YMnSi(100) [P4/nmm, tetragonal] (film thickness 5.8 Å) was studied in PBEsol, where its mean nearest-neighbour distance equals 2.520 Å, its height difference between the highest and lowest nuclei in the film equals 3.978 Å and its shortest nearest-neighbor distance equals 2.346 Å.
ordered ZnS$_{0.5}$Se$_{0.5}$(11$\bar{2}$0) [P3m1, trigonal] (film thickness 3.9 Å) was studied in PBE, where its mean nearest-neighbour distance equals 2.304 Å, its height difference between the highest and lowest nuclei in the film equals 2.492 Å and its shortest nearest-neighbor distance equals 2.268 Å.
HfTaC$_{2}$(10$\bar{1}$0) [R$\bar{3}$m, rhombohedral] (film thickness 4.6 Å) was studied in PBEsol, where its mean nearest-neighbour distance equals 2.082 Å, its height difference between the highest and lowest nuclei in the film equals 3.512 Å and its shortest nearest-neighbor distance equals 1.993 Å.
Within PBEsol, CuPt-ordered GaP$_{0.5}$As$_{0.5}$(11$\bar{2}$0) (film thickness 3.9 Å) is found to have a mean nearest-neighbour distance of 2.322 Å, a height difference between the highest and lowest nuclei in the film of 2.587 Å and a shortest nearest-neighbor distance of 2.285 Å.
Within PBE, the (010) surface of CrAs [Pnma] (3.6 Å film) is found to have a mean nearest-neighbour distance of 2.449 Å, a height difference between the highest and lowest nuclei in the film of 2.473 Å and a shortest nearest-neighbor distance of 2.449 Å.
TiPdSi$_{2}$(010) [P2$_{1}$/m, monoclinic] (film thickness 3.5 Å) was studied in PBEsol, where its mean nearest-neighbour distance equals 2.454 Å, its height difference between the highest and lowest nuclei in the film equals 2.174 Å and its shortest nearest-neighbor distance equals 2.317 Å.
A two-dimensional crystal of HfSn$_{3}$S$_{8}$ was studied in PBEsol, where its mean nearest-neighbour distance equals 2.555 Å, its geometric thickness (center to center of the outermost atoms) equals 2.951 Å, its lattice parameter a equals 7.277 Å and its average distance from S to its 3 nearest neighbors equals 2.565 Å.
Within PBEsol, the (110) surface of Co2NiGe [Fm-3m] (7.9 Å film) is found to have a mean nearest-neighbour distance of 2.399 Å, a height difference between the highest and lowest nuclei in the film of 6.237 Å and a shortest nearest-neighbor distance of 2.370 Å.
Within PBEsol, TiNbRu$_{4}$Al$_{2}$(11$\bar{2}$0) [R$\bar{3}$m, rhombohedral] (film thickness 10.7 Å) is found to have a mean nearest-neighbour distance of 2.563 Å, a height difference between the highest and lowest nuclei in the film of 8.725 Å and a shortest nearest-neighbor distance of 2.502 Å.
Within PBE, ordered Ta$_{0.5}$Nb$_{0.5}$P(100) [Imm2, orthorhombic] (film thickness 6.7 Å) is found to have a mean nearest-neighbour distance of 2.465 Å, a height difference between the highest and lowest nuclei in the film of 5.277 Å and a shortest nearest-neighbor distance of 2.396 Å.
Within PBE+D3(BJ), a two-dimensional crystal of GeScSbSe$_{4}$ [R3m, rhombohedral] (1 monolayer) is found to have a mean nearest-neighbour distance of 2.673 Å, a geometric thickness (center to center of the outermost atoms) of 9.896 Å and a lattice parameter a of 3.868 Å.
Within PBEsol, alpha-Ga$_{2}$O$_{3}$(0001) [R$\bar{3}$c, rhombohedral] (film thickness 6.7 Å) is found to have a mean nearest-neighbour distance of 1.866 Å, a height difference between the highest and lowest nuclei in the film of 4.506 Å and a shortest nearest-neighbor distance of 1.781 Å.